Simulation summary

Within DFT-r2SCAN, LaBe₃P₃ in Pnma is found to have a CIELAB lightness of 68, a CIELAB red-green coordinate a* of 0.00, a CIELAB b* (+ yellow, − blue) of -5 and a chroma in the CIE L*a*b* colour space of 5.
HfNbMo in Amm2 was studied in DFT-r2SCAN, where its CIELAB lightness equals 83, its CIELAB red-green coordinate a* equals 1, its CIELAB b* (+ yellow, − blue) equals 3 and its chroma in the CIE L*a*b* colour space equals 3.
Pd₃Se₈ in R-3 was studied in DFT-r2SCAN, where its CIELAB lightness equals 70, its CIELAB red-green coordinate a* equals 0.00, its CIELAB b* (+ yellow, − blue) equals 4 and its chroma in the CIE L*a*b* colour space equals 4.
Sc₄MgZn₃ in R-3m was studied in DFT-r2SCAN, where its CIELAB lightness equals 76, its CIELAB red-green coordinate a* equals 1, its CIELAB b* (+ yellow, − blue) equals -2 and its chroma in the CIE L*a*b* colour space equals 2.
Ba₃Au₂ in P-3m1 was studied in DFT-r2SCAN, where its CIELAB lightness equals 78, its CIELAB red-green coordinate a* equals 1, its CIELAB b* (+ yellow, − blue) equals 25 and its chroma in the CIE L*a*b* colour space equals 25.
Rh₂ZrAl in Fm-3m was studied in DFT-r2SCAN, where its CIELAB lightness equals 66, its CIELAB red-green coordinate a* equals 14, its CIELAB b* (+ yellow, − blue) equals -8 and its chroma in the CIE L*a*b* colour space equals 16.
Ca₃Pd₄Ge₄ in I-43m was studied in DFT-r2SCAN, where its CIELAB lightness equals 77, its CIELAB red-green coordinate a* equals -2, its CIELAB b* (+ yellow, − blue) equals 9 and its chroma in the CIE L*a*b* colour space equals 9.
Eu₂CdZn in P4/mmm was studied in DFT-r2SCAN, where its CIELAB lightness equals 74, its CIELAB red-green coordinate a* equals 4, its CIELAB b* (+ yellow, − blue) equals -2 and its chroma in the CIE L*a*b* colour space equals 5.
Within DFT-r2SCAN, Pt₃Zn in Cmmm is found to have a CIELAB lightness of 84, a CIELAB red-green coordinate a* of 2, a CIELAB b* (+ yellow, − blue) of 5 and a chroma in the CIE L*a*b* colour space of 6.
Zr₄CS₅ in C2/m was studied in DFT-r2SCAN, where its CIELAB lightness equals 69, its CIELAB red-green coordinate a* equals 2, its CIELAB b* (+ yellow, − blue) equals 4 and its chroma in the CIE L*a*b* colour space equals 5.
Within DFT-r2SCAN, MgZn4 in Cmcm is found to have a CIELAB lightness of 93, a CIELAB red-green coordinate a* of 0.00, a CIELAB b* (+ yellow, − blue) of -1 and a chroma in the CIE L*a*b* colour space of 1.
Within DFT-r2SCAN, Y2Rh5As2 in P4/mmm is found to have a CIELAB lightness of 80, a CIELAB red-green coordinate a* of 5, a CIELAB b* (+ yellow, − blue) of 2 and a chroma in the CIE L*a*b* colour space of 6.
Within DFT-r2SCAN, Ca₂Pd₃GaSi₄ in P-4m2 is found to have a CIELAB lightness of 75, a CIELAB red-green coordinate a* of 5, a CIELAB b* (+ yellow, − blue) of 6 and a chroma in the CIE L*a*b* colour space of 8.
BaSrCa2In2 in P-3m1 was studied in DFT-r2SCAN, where its CIELAB lightness equals 79, its CIELAB red-green coordinate a* equals 0.00, its CIELAB b* (+ yellow, − blue) equals 17 and its chroma in the CIE L*a*b* colour space equals 17.
Zn₆InGa₂ in P4/mmm was studied in DFT-r2SCAN, where its CIELAB lightness equals 92, its CIELAB red-green coordinate a* equals 1, its CIELAB b* (+ yellow, − blue) equals 1 and its chroma in the CIE L*a*b* colour space equals 1.
Within r²SCAN+rVV10, Au2TeSe in Cm is found to have a CIELAB lightness of 76, a CIELAB red-green coordinate a* of 0.00, a CIELAB b* (+ yellow, − blue) of 2 and a chroma in the CIE L*a*b* colour space of 2.
Within DFT-r2SCAN, Ni₄CuGa₃ in P4/mmm is found to have a CIELAB lightness of 76, a CIELAB red-green coordinate a* of 3, a CIELAB b* (+ yellow, − blue) of 3 and a chroma in the CIE L*a*b* colour space of 4.
Y₄SbAsSe₂ in P2/m was studied in r²SCAN+rVV10, where its CIELAB lightness equals 56, its CIELAB red-green coordinate a* equals -2, its CIELAB b* (+ yellow, − blue) equals -10 and its chroma in the CIE L*a*b* colour space equals 10.
SrRh6B4 in P6/mmm was studied in DFT-r2SCAN, where its CIELAB lightness equals 76, its CIELAB red-green coordinate a* equals 1, its CIELAB b* (+ yellow, − blue) equals 9 and its chroma in the CIE L*a*b* colour space equals 9.
Au₂ZnGa₂ in P-3m1 was studied in DFT-r2SCAN, where its CIELAB lightness equals 85, its CIELAB red-green coordinate a* equals -2, its CIELAB b* (+ yellow, − blue) equals -3 and its chroma in the CIE L*a*b* colour space equals 3.
V₄CrCo in P4/mmm was studied in DFT-r2SCAN, where its CIELAB lightness equals 81, its CIELAB red-green coordinate a* equals 1, its CIELAB b* (+ yellow, − blue) equals 1 and its chroma in the CIE L*a*b* colour space equals 2.
Within DFT-r2SCAN, LaPt3In3 in P63/m is found to have a CIELAB lightness of 77, a CIELAB red-green coordinate a* of 0.00, a CIELAB b* (+ yellow, − blue) of 8 and a chroma in the CIE L*a*b* colour space of 8.
Ru₅PdAl₆ in Immm was studied in DFT-r2SCAN, where its CIELAB lightness equals 67, its CIELAB red-green coordinate a* equals -1, its CIELAB b* (+ yellow, − blue) equals -5 and its chroma in the CIE L*a*b* colour space equals 5.
Within DFT-r2SCAN, MnNi9Zn2 in P4/mmm is found to have a CIELAB lightness of 83, a CIELAB red-green coordinate a* of 1, a CIELAB b* (+ yellow, − blue) of 4 and a chroma in the CIE L*a*b* colour space of 4.
Within DFT-r2SCAN, SrMgPt₂In in I-4m2 is found to have a CIELAB lightness of 76, a CIELAB red-green coordinate a* of 5, a CIELAB b* (+ yellow, − blue) of 3 and a chroma in the CIE L*a*b* colour space of 6.
Cu4TeSeS2 in I-4 was studied in DFT-r2SCAN, where its CIELAB lightness equals 86, its CIELAB red-green coordinate a* equals -3, its CIELAB b* (+ yellow, − blue) equals 65 and its chroma in the CIE L*a*b* colour space equals 66.
Within DFT-r2SCAN, Sr₂Pt₃AuGa₄ in P-4m2 is found to have a CIELAB lightness of 85, a CIELAB red-green coordinate a* of -2, a CIELAB b* (+ yellow, − blue) of 5 and a chroma in the CIE L*a*b* colour space of 5.
Mg5PdAu2 in Pbam was studied in DFT-r2SCAN, where its CIELAB lightness equals 92, its CIELAB red-green coordinate a* equals 0.00, its CIELAB b* (+ yellow, − blue) equals 8 and its chroma in the CIE L*a*b* colour space equals 8.
Within DFT-r2SCAN, Pd₈In₂Sn in C2/m is found to have a CIELAB lightness of 80, a CIELAB red-green coordinate a* of 1, a CIELAB b* (+ yellow, − blue) of 5 and a chroma in the CIE L*a*b* colour space of 5.
Within DFT-r2SCAN, Ti₃GaO in Cmcm is found to have a CIELAB lightness of 77, a CIELAB red-green coordinate a* of -1, a CIELAB b* (+ yellow, − blue) of 3 and a chroma in the CIE L*a*b* colour space of 3.
Within DFT-r2SCAN, YCo₃Sn₂ in P6/mmm is found to have a CIELAB lightness of 75, a CIELAB red-green coordinate a* of -1, a CIELAB b* (+ yellow, − blue) of 2 and a chroma in the CIE L*a*b* colour space of 3.
ScCoSb in F-43m was studied in DFT-r2SCAN, where its CIELAB lightness equals 69, its CIELAB red-green coordinate a* equals 2, its CIELAB b* (+ yellow, − blue) equals -3 and its chroma in the CIE L*a*b* colour space equals 3.